Hf3FeCo2 (P4/mmm) | MS0 | density of states within about 0.2 eV of the Fermi level: 0.361 states/eV per atom | spin polarisation near the Fermi level: 44.01 % | largest spin moment on one atom: 1.375 μB
Nb3Ru4In (R-3m) | rMS-RPBEl | density of states within about 0.2 eV of the Fermi level: 1.034 states/eV per atom
Mo2Au (I4/mmm), under 20 GPa pressure | PBEsol | density of states within about 0.2 eV of the Fermi level: 0.697 states/eV per atom | mean Fermi velocity: 5.836 10⁵ m/s
VCrPt6 (P4/mmm), +1.5% biaxial strain in the (001) plane, other dimensions held | HSE06 | density of states within about 0.2 eV of the Fermi level: 0.494 states/eV per atom | spin polarisation near the Fermi level: 37.64 % | largest spin moment on one atom: 3.577 μB | energy relative to the unstrained cell: 9.034 meV/atom | mean in-plane stress, positive in tension: 6.518 GPa
SrRhCoSnSi (Imm2) | LDA | density of states within about 0.2 eV of the Fermi level: 0.414 states/eV per atom
U2Ir2In (P4/mbm) | rev-vdW-DF2+SOC | density of states within about 0.2 eV of the Fermi level: 2.087 states/eV per atom | largest spin moment on one atom: 0.457 μB | largest orbital moment on one atom, in size: 0.818 μB
Au2ZnGeS2Se2 (Fmm2) | MS2 | density of states within about 0.2 eV of the Fermi level: 0.046 states/eV per atom
MnRhCoSi (F-43m), -1% isotropic strain within the (001) plane | TM | density of states within about 0.2 eV of the Fermi level: 0.254 states/eV per atom | mean Fermi velocity: 6.207 10⁵ m/s | spin polarisation near the Fermi level: 99.95 % | largest spin moment on one atom: 3.305 μB
SbTe (Fm-3m), on the lattice of AsTe | vdW-DF3-opt2 | density of states within about 0.2 eV of the Fermi level: 0.501 states/eV per atom | mean Fermi velocity: 15.53 10⁵ m/s
tungsten mononitride (Pnma) | HSE03 | density of states within about 0.2 eV of the Fermi level: 0.290 states/eV per atom
Co3Pd2 (P4/mmm), on the lattice of Co3Ni2 | HSE06 | density of states within about 0.2 eV of the Fermi level: 0.353 states/eV per atom | spin polarisation near the Fermi level: -38.24 % | largest spin moment on one atom: 2.214 μB
Mg2Pd6B (Fm-3m), +3% uniaxial strain along [110] | HSE06 | density of states within about 0.2 eV of the Fermi level: 0.176 states/eV per atom